Simulation summary

B3LYP-D4/C-PCM predicts that the nucleophilic cleavage by F⁻ of the Si–N bond in the Si(NH2)2F-NHSiH3 cluster model of Si3N4 in aqueous media (1 further explicit water, etchant at 1 mol/L, associative path) (remark: this method missed its lab check; with so few waters the separated reactants lie too high, so the etchant seems too reactive; ωB97M-V's Si-N barriers are far below those from measured etch rates) has a Gibbs free energy at 25 °C of the upper point relative to the lower point (points taken from the ωB97M-V barrier) of 84.5 kJ/mol. B3LYP-D4/C-PCM predicts that NH3-assisted hydrolysis of the Si–N bond in the silicon nitride cluster model Si(OH)3-N(SiH3)2 in aqueous solution (associative pathway, 3 additional explicit waters, etchant concentration 1 mol/L) (remark: this method missed its lab check; ωB97M-V's Si-N barriers are far below those from measured etch rates) has a Gibbs free energy at 25 °C of the upper point relative to the lower point (points taken from the ωB97M-V barrier) of 85.8 kJ/mol. B3LYP-D4/C-PCM predicts that Si-Si bond cleavage in SiH2(SiH3)-SiH3 (a cluster model of silicon) by OH⁻ in aqueous solution (associative pathway, 3 additional explicit waters, etchant concentration 1 mol/L) (remark: this method missed its lab check) has a Gibbs free energy at 25 °C of the upper point relative to the lower point (points taken from the ωB97M-V barrier) of 77.6 kJ/mol. B3LYP-D4/C-PCM predicts that Si–N bond cleavage in the silicon nitride cluster model Si(OH)3-NHSiH3 by HF with HCl in aqueous solution (3 additional explicit water molecules, 1 M preassociated etchant, associative pathway) (remark: this method missed its lab check; ωB97M-V's Si-N barriers are far below those from measured etch rates) has a Gibbs free energy at 25 °C of the upper point relative to the lower point (points taken from the ωB97M-V barrier) of 27.1 kJ/mol. B3LYP-D4/C-PCM predicts that the aqueous oxidation of the Si-Si bond of Si(OH)-Si across the dimer of a nine-atom cage cut from Si(100) and capped with H (a cluster model of silicon) by HO2⁻ (3 further explicit waters, etchant at 1 mol/L, multistep oxidation) (remark: this method missed its lab check) has a Gibbs free energy at 25 °C of the upper point relative to the lower point (points taken from the ωB97M-V barrier) of 51.1 kJ/mol. B3LYP-D4/C-PCM predicts that the aqueous cleavage of the Si-O bond of SiH-O at a corner of the cage Si4O6, whose other corners bear H (a cluster model of hydrogen silsesquioxane) by water (helped by H3PO4) (3 further explicit waters, etchant at 1 mol/L, associative path) (remark: this method missed its lab check; a lower path may exist) has a Gibbs free energy at 25 °C of the upper point relative to the lower point (points taken from the ωB97M-V barrier) of 48.9 kJ/mol. B3LYP-D4/C-PCM gives water attack on the SiN_x model cluster Si(NH2)2F-NHSiH3 in the aqueous phase with rupture of the Si–N bond (no further explicit waters, etchant at 1 mol/L, associative path) (remark: this method missed its lab check; probably overstates the barrier, as another protonated group would leave first; ωB97M-V's Si-N barriers are far below those from measured etch rates) a Gibbs free energy at 25 °C of the upper point relative to the lower point (points taken from the ωB97M-V barrier) of 112.2 kJ/mol. B3LYP-D4/C-PCM gives Si-C bond breaking by HF in the water-solvated SiF3-CH3 cluster model of a low-permittivity organosilicate (associative pathway, 3 additional explicit waters, etchant concentration 1 mol/L) (remark: this method missed its lab check) a Gibbs free energy at 25 °C of the upper point relative to the lower point (points taken from the ωB97M-V barrier) of 154.4 kJ/mol.